formula, space group, system, theory, remark, result
TiB2, "P6/mmm, No. 191", "Co_B center, Δμi ≤ 0 and vacancy E_f ≥ 0 as the only bounds on the rich limits, no limits from other compounds", RPBE on r2SCAN geometries, not checked against measurements; may not be converged with the cell's size, "Co impurity formation energy in the Ti-rich limit, referenced to bulk Co 2.12 eV; Co impurity formation energy in the B-rich limit, referenced to bulk Co 3.68 eV"
2×1 reconstruction of the clean Si(001) surface, -, "reaction GeH4(g) → GeH3* + H* (dissociative adsorption) at the two atoms of one dimer (bare Si and bare Si), surface supercell of 2.36 nm²", transition-state theory on RPBE//r2SCAN+rVV10, r2SCAN+rVV10 missed its lab check on barriers, "log₁₀ of the rate of crossing the barrier from the gas, per free site, in s⁻¹, at p = 1 Torr and T = 400 °C 0.1; log₁₀ of the rate of crossing the barrier from the gas, per free site, in s⁻¹, at p = 1 Torr and T = 600 °C 0.8; log₁₀ of the rate of crossing the barrier from the gas, per free site, in s⁻¹, at p = 1 Torr and T = 800 °C 1.3; log₁₀ of the rate of crossing the barrier from the gas, per free site, in s⁻¹, at p = 1 Torr and T = 1000 °C 1.6"
aniline adsorbed on bare C54-TiSi2(001), -, associative (non-dissociative) adsorption at 0.64 nm⁻², r2SCAN+rVV10, "the thin slab distorts; the surface is metastable, as it has a lower form; a bond of the surface opens", net Bader charge of the adsorbate -0.04 e; ΔΦ_ads -0.48 eV
O vacancy near the amorphous SiO2/amorphous InGaZnO4 interface, -, "0.1 Å into the amorphous SiO2 from interface 2, total charge +2, reaction: H in the O vacancy + H on a nearby anion → the vacancy + H2", DFT-HSE06, "one path at one site in one model; the end was held apart, and is no minimum; a doubtful saddle; no saddle lies above both ends; not checked against measurements", "activation energy for the reverse reaction, Ea,r 0.00 eV"
the Li adatom on Al/Li-terminated L12 Al3Li(111), -, top atoms shifted to the lowest form found in the cut's own cell, r2SCAN + transition-state theory with r2SCAN vibrations, this method missed its lab check on pure metals' adatoms; this form of the face wouldn't be stable in equilibrium, log10 of the defect diffusivity perpendicular to [10-1] in cm²/s at 300 °C -4.5
(110)-oriented W with a (2×1) superstructure of O in threefold hollows (one O per two surface W atoms), -, "butanethiol adsorbed, supercell area of 1.13 nm²", r2SCAN+rVV10, -, "shortest S–W distance between the molecule and the surface (S in the molecule, W in the surface) 2.59 angstrom; net molecular charge in the adsorbed state (Bader partitioning) 0.12 e"
amorphous indium gallium zinc oxide with an atomic ratio of In:Ga:Zn = 3:1:1, -, "O atom (bonded to 2 In, 1 Ga and 1 Zn; 3.93 Å from the defect) at interstitial H (charge -1; as H on metal; nearest metals In at 1.8 Å, In at 2.2 Å, Ga at 2.9 Å, In at 3.0 Å and Zn at 3.7 Å)", LAK on r2SCAN geometries, such values missed their lab check; a learned potential made the glass; usually not the lowest form at this charge; includes a lasting rearrangement of the glass, C_Q (e²qQ/h) of ¹⁷O -1.95 MHz
sixth transition state in the aqueous cleavage of the Si-N bond of Si(NH2)3-NHSi(OH)3 (a cluster model of silicon nitride) by water (helped by H3PO4), -, "3 further explicit waters, etchant at 1 mol/L, associative path; at this point: Si-O breaks", ωB97M-V/SMD//B3LYP-D4, -, Wiberg bond index (WBI) for the Si-N bond to the departing group 0.78; charge of the central Si in Knizia's intrinsic atomic orbital scheme 1.76 e; IAO charge on the leaving N -1.19 e
pair of (001) TiN electrodes separated by amorphous HfO2 and amorphous SiO2 (stack enriched in O by 1.7 atoms/nm²), -, model's 6 N atoms bonded to five Ti and one Hf in the electrode in a stack, PBEsol on r2SCAN geometries, atoms' shifts narrowly missed their lab check; one small model of the interface, "mean initial-state N 1s binding energy shift relative to the electrode-interior average -0.05 eV; minimum initial-state N 1s core-level shift relative to the mean line inside the electrode -0.26 eV; highest N 1s binding energy shift in the initial-state approximation, relative to the average binding energy in the electrode interior 0.10 eV"
the reaction Rh(cod)(Cp)* → Rh(cyclo[CH2CH2CHCHCH2CHCHCH])(Cp)* + H* on Rh(111), -, "cod: 1,5-cyclooctadiene", rev-vdW-DF2, this method puts whole depositions too far uphill; a bond is so stretched that an adsorbate may be little more than its pieces, "surface reaction energy ΔE, each adsorbate in its own cell -1.56 eV"
isolated Al⁰–Ar⁰ atom pair, -, "head-on approach along the lowest potential curve found, at the stated c.m. energy", scalar-relativistic MP2, not checked against measurements, minimum interatomic separation R_min in a collision at 1 eV 2.243 angstrom; minimum interatomic separation R_min in a collision at 3 eV 1.876 angstrom; minimum interatomic separation R_min in a collision at 10 eV 1.527 angstrom; minimum interatomic separation R_min in a collision at 30 eV 1.243 angstrom; minimum interatomic separation R_min in a collision at 100 eV 0.919 angstrom; minimum interatomic separation R_min in a collision at 300 eV 0.635 angstrom
alpha-Al2O3, -, "O_i–C_Al pair, defect charge +2, electron spin 1/2, point symmetry ~C1", PBEsol on HSE06 geometries, -, integrated spin density summed over all Al sites 0.00 electrons; integrated spin density summed over all C sites 0.00 electrons; integrated spin density summed over all O sites 1.00 electrons
amorphous In-Zn mixed oxide with a molar In-to-Zn ratio of 1:2, -, "Zn atom (bonded to 4 O; 2.29 Å from the defect) at an O vacancy holding two H (charge 0; as two H on metals; the missing O was bonded to 4 In; nearest metals In at 2.3 Å, In at 2.6 Å, In at 2.6 Å, In at 2.8 Å and Zn at 3.0 Å)", DFT-r2SCAN, "such values missed their lab check; a learned potential made the glass; the sign means little, as η is near 1", C_Q (e²qQ/h) of ⁶⁷Zn -24.1 MHz; asymmetry parameter η of the electric field gradient tensor 0.99
bare Ru(0001) surface, -, "reaction C6H17N2Si* + NH3 → SiMe2(NMe2)2 + NH2* at a full inhibitor layer of bis(dimethylamino)dimethylsilane (bound by SiMe2(NMe2)2 → SiC6H17N2* + ½ H2; 1.9 per nm²), supercell area of 1.57 nm²", r2SCAN+rVV10, the reference surface relaxed to a lower form, dTS(H–C) of the bond formed in the reaction 1.35 angstrom; N–H separation at the saddle point for the bond that breaks 1.36 angstrom; C–Ru separation at the saddle point for the bond that breaks 2.49 angstrom; N-Ru interatomic distance at the TS geometry (shorter of two bonds broken in the reaction) 2.33 angstrom; nitrogen–ruthenium distance in the transition state for the longer of the two such bonds broken in the reaction 2.35 angstrom; TS imaginary frequency (lower bound) 1325 cm-1
Al3Sc, "Pm-3m, No. 221", "substrate-free layer, 0.61 nm thick, parallel to the (100) plane, 3-layer slab, Al-terminated on both sides", RPBE on rescaled r2SCAN geometries, -, Fermi-level DOS per atom 0.679 states/(eV atom)
O vacancy near the interface of HfO2/SiO2 on Si(001), -, "2.6 Å into the amorphous SiO2 from interface 1, the upper (001) face of Si against SiO2, total charge 0, reaction: among the atoms of Si-Si + HF, a step that breaks F-H and forms Hf-O, O-Hf, Si-H and Si-F", HSE06 + transition-state theory with a kT/h prefactor, one path at one site in one model; a more direct path may be much lower; the reactants have a lower arrangement; not checked against measurements, "log10 kf (kf in s⁻¹, ZPE-corrected) at 125 °C 4.8; log10 kf (kf in s⁻¹, ZPE-corrected) at 400 °C 8.4"
bare m-HfO2(-111) surface, -, "ordered monolayer of the amine C8H19N (R-NH2 → RNH2*, R = octyl), grafting density 2.29 molecules/nm², 1 per simulation cell", r2SCAN+rVV10 on rev-vdW-DF2 geometries, this kind of calculation missed its lab check; such changes were mostly too negative, "surface-dipole contribution to the work function change on coating (vacuum-level step, no band bending) -1.52 eV"
hydrogenated amorphous SiCN with 21 atomic percent hydrogen (simulated as Si46N32C26H28), -, "reaction Si-C + HF → Si-F + H-C of one molecule with one Si-C bond, product configuration for scission of one 1.91 Å bond selected as typical, originally with 2 N and 2 C on the attacked Si and 1 H and 3 Si on the outgoing C, whose other bonds lay at 97°, 112° and 127° to it", r2SCAN+rVV10, the glass is a bond-switching model, r(Si_attacked–C_leaving) 2.96 angstrom; distance of the molecule's fluorine atom from the attacked silicon atom 1.65 angstrom; distance of the transferred hydrogen atom from the molecule's fluorine atom 2.20 angstrom; internuclear distance r from the migrating H to the leaving-group C 1.09 angstrom
Pt, Fm-3m, "adsorbed atomic S on the (111) surface, unreconstructed, with the A step (close-packed, with a square microfacet), on the vicinal (557) surface with terraces 13.6 Å wide, one S per 8.3 Å of step, with S at the step, in an hcp hollow, bonded to 2 Pt of the terrace and 1 Pt of the step's foot", DFT-PBEsol, not checked against measurements; on a coarse k-mesh; may be a saddle, site energy referenced to the most favourable position at the step 0.49 eV
gas-phase reaction InCl2(NEt2) → InCl2 + NEt2, -, -, ωB97M-V//PBE0-D3(BJ), not checked against measurements, bond strength as the dissociation enthalpy at T = 298 K 231.7 kJ/mol; ΔGr at 298 K and 1 bar 178 kJ/mol; ΔGr at 500 K and 1 bar 140 kJ/mol; ΔGr at 700 K and 1 bar 102 kJ/mol
elementary step *Al(CH3CH(CH2)CH3)Cl2 → *Al(CH3CH(CH2)CH3)Cl + *Cl on IrAl(110) (Al/Ir-terminated), -, -, harmonic transition-state theory on RPBE//rev-vdW-DF2, the saddle has no imaginary mode on a rigid slab, "log10 of the forward rate coefficient in s⁻¹ at 200 °C 10.1; log10 of the forward rate coefficient in s⁻¹ at 300 °C 10.6; log10 of the forward rate coefficient in s⁻¹ at 400 °C 10.9; log10 kb (s⁻¹ per site, unit coverages) at 300 °C 10.1; log10 of the reactive sticking probability at 300 °C -1.3"
S-site Sb in free-standing 1T-HfS2 single layer, -, -, r2SCAN+rVV10 + spin-orbit coupling, such values missed their lab check, (−/0) defect level above the top of the valence band 1.08 eV; (−/0) defect level below the bottom of the conduction band 0.49 eV; position of the 0/-1 defect transition level relative to E_vac -5.56 eV
Al/Ta co-doped tetragonal HfO2 (P42/nmc) with 6.25% Al and 6.25% Ta on the cation sites, -, "zero stress, one Hf28Al2Ta2O64 special quasirandom structure (SQS)", r2SCAN+rVV10, "the tetragonal cell is distorted, and is tetragonal only on average", mean Born charge of aluminum 3.24 e; mean Born charge of hafnium 5.15 e; mean Born charge of tantalum 6.08 e; mean Born charge of oxygen -2.54 e
Fe adatom on free-standing h-BN monolayer containing a four-atom nanopore (one N and its three nearest neighbours) with one H attached to each of its 6 rim atoms, -, -, RPBE on r2SCAN+rVV10 geometries, not checked against measurements, trans-sheet penetration energy barrier measured from the as-landed position 0.73 eV